Simulation summary

## SiCl4 at Ni-terminated Ni2Si(100) (δ phase, b < a < c axis convention) precovered by 2.9 CH2CHCH2 per nm², 1.05 nm² cell
RPBE//rev-vdW-DF2 results
remark: the same calculation in rev-vdW-DF2 missed its lab check on clean surfaces; it binds differently on the clean surface
change in adsorption energy from the clean surface (positive if weaker): 0.23 eV

## reaction SiF3-OAl(OH)2(H2O) + HF2⁻ (aqueous Si–O cleavage, Al silicate cluster model), 3 further explicit waters, etchant at 1 mol/L, associative path
ωB97M-V/SMD//B3LYP-D4 results
remark: this method missed its lab check; includes the metal's uptake of water; the metal may hold too few waters; forms with a further bridge, which can be much lower, were left out
electronic energy of the third intermediate relative to the separated reactants (adduct): -143.8 kJ/mol
electronic energy of the fourth transition state relative to the separated reactants (Si-O breaks): -90.2 kJ/mol
electronic energy of the product complex relative to the separated reactants: -95.5 kJ/mol

## individual Mg atom on the (100) surface of Pd
GGA-PBEsol results
distance to the nearest Pd atom (at the easiest hop's saddle): 2.45 Å
height above the clean surface's outermost atom (at the easiest hop's saddle): 1.94 Å
Bader charge (at the easiest hop's saddle): 1.19 e
magnitude of its Hirshfeld spin moment (at the easiest hop's saddle): 0.00 μB

## hydroxylated h-La2O3(0001) with 10.0 OH nm⁻², surface O atom (bonded to 3 La, and to Al of the adsorbate; 0.3 Å below the adsorbate-free surface's top heavy atom) beside the adsorbed product of the step O-H* + AlCl3 → O-AlCl2* + HCl, coverage 0.83 per nm²
HSE06 ΔSCF on r²SCAN+rVV10 geometries results
remark: its lab check passed, but had no case like this; one of several forms of this termination; the surface is metastable, as it has a lower form; the substrate's O line converged slowly; the product may have lower forms; a little less sure, as it converged slowly
core-level O 1s binding-energy shift (relative to the substrate's own line): 0.84 eV

## the reaction SiI3OCH3* → SiI2OCH3* + I* on Si-terminated NbSi2(10-12)
harmonic transition-state theory on rev-vdW-DF2 results
remark: this method missed its lab check on barriers; further bonds break past the saddle
log10 of the forward rate constant in s⁻¹ (200 °C): 12.5
log10 of the forward rate constant in s⁻¹ (300 °C): 12.6
log10 of the forward rate constant in s⁻¹ (400 °C): 12.7
log10 of the backward rate constant in s⁻¹ (300 °C, per site at unit coverages): -2.5
log10 of the reaction probability per collision from the gas (300 °C): 0.0

## reaction of gaseous SiH(N(CH3)2)3 with Si2H6 to give SiH2(N(CH3)2)2 and CH3N(CH3)SiH2SiH3
transition-state theory with Eckart tunneling on PW6B95-D3(BJ)//ωB97X-D3(BJ) results
remark: not checked against measurements
log10 of the rate constant in cm³ molecule⁻¹ s⁻¹ (100 °C, high-pressure limit): -28.1
log10 of the rate constant in cm³ molecule⁻¹ s⁻¹ (200 °C, high-pressure limit): -25.5
log10 of the rate constant in cm³ molecule⁻¹ s⁻¹ (300 °C, high-pressure limit): -23.8
log10 of the rate constant in cm³ molecule⁻¹ s⁻¹ (400 °C, high-pressure limit): -22.5

## reaction Ni(dmap)2* → Ni(dmap)* + dmap* on Ni/Si-terminated NiSi(111) precovered with 3.9 I per nm², 1.54 nm² cell, dmap: 1-dimethylamino-2-propoxide
rev-vdW-DF2 results
Ni-O distance in the transition state (breaking bond): 2.88 Å
magnitude of the transition state's imaginary frequency (rigid slab): 82 cm-1
net Bader charge on the adsorbate in the transition state: -1.70 e
zero-point correction to the forward barrier: -0.01 eV

## α-quartz SiO2, Ge incorporated on the Si sublattice complexed with a Na interstitial, net spin 1 μB at charge 0 and 0 μB at charge -1, in a metastable form at charge -1
DD-r²SCAN results
remark: one charge is never the lowest (negative U); such values missed their lab check
emission width at 0 K (electron capture at charge 0): 0.73 eV
emission width at 0 K (hole capture at charge -1): 0.71 eV

## diamond(111), with one F on each top C atom, etch step (*C)3CF + F(g) → (*C)2CF2 + *C• (F• breaking the C-C back bond), 0.88 nm² cell
HSE06-D3(BJ)//r²SCAN+rVV10 with a CCSD(T) cluster correction results
remark: this method missed its lab check on barriers; its electronic state is in doubt; semilocal DFT tends to lower or remove radicals' barriers
reverse barrier: 1.37 eV

## rutile TiO2, Ni incorporated on the Ti sublattice, net spin 2 μB at charge +2 and 1 μB at charge +1
DD-r²SCAN + one-dimensional multiphonon theory with HSE06 coupling results
remark: the same atoms are lower as another defect; the spin is unsure; one charge is never the lowest (negative U); depends on the cell's size; the host also self-traps holes; from an extrapolated curve; such values missed their lab check badly, and real capture can be far faster
direct multiphonon capture cross-section at 300 K (hole capture at charge +1): 1.1e-15 cm²

## alpha-SnO, F incorporated on the O sublattice complexed with a H interstitial, charge +2, C1 symmetry, local vibrational mode: the 2nd highest of 3, a bend or wag of H across its bond to O
r²SCAN results
isotope shift of the harmonic wavenumber (D in place of the defect's H): -282.9 cm-1
harmonic H/D wavenumber ratio (D in place of the defect's H): 1.398

## vapour-phase ligand metathesis SiH2(CH3)2 + SiH4 → 2 SiH3CH3
PW6B95-D3(BJ)//ωB97X-D3(BJ) results
remark: not checked against measurements
activation enthalpy at 298 K (from separated reactants, singlet path): 276.5 kJ/mol

## the second transition state in the aqueous cleavage of the Si-N bond of Si(OH)F2-NHSiH3 (a cluster model of silicon nitride) by H2PO4⁻, 3 further explicit waters, etchant at 1 mol/L, associative path; at this point: H transfer
B3LYP-D4/C-PCM results
Si-N distance (bond to the leaving group): 1.802 Å
magnitude of the imaginary frequency: 996 cm-1

## intermediate along the hydrolytic pathway breaking the Si-Ge bond of SiH3-GeH3 (cluster model for SiGe) by water, aided by NH3, in aqueous medium, 3 further explicit waters, etchant at 1 mol/L, direct path with no adduct; at this point: with the bond broken and a new group on the center
ωB97M-V/SMD//B3LYP-D4 results
intrinsic atomic orbital charge on the central Si: 1.02 e
intrinsic atomic orbital charge on the leaving Ge: -0.35 e
Si-O Wiberg bond order (new bond): 0.73

## aqueous Si-O hydrolysis of low-k OSG (cluster model Si(CH3)2(OH)-OH), 3 further explicit waters, in pure water, associative path
LC-ωPBE-D3(BJ)/SMD//B3LYP-D4 results
remark: this method missed its lab check; the change with temperature is unreliable
log10 of the Eyring rate per bond in s⁻¹ (80 °C, in pure water): -9.1
log10 of the Eyring rate per bond in s⁻¹ (160 °C, in pure water): -6.8

## hydroxylated α-Al2O3(0001), with 15.3 bridging OH per nm², band of the Al-O stretch of OH bonded to two Al (one mode per cell) at the reacting site after the step O-H* + SiCl4 → O-SiCl3* + HCl, 1.4 nm² cell
r²SCAN+rVV10 results
remark: the product may have lower forms
mean length of the stretching bonds: 1.806 Å
Cartesian force constant between the bond's two atoms (along the bond): 11.5 eV/Å²